- Co2Pt3Ni4 [C2/m]: r2SCAN avg. distance from Co to its 12 NNs 2.582 angstrom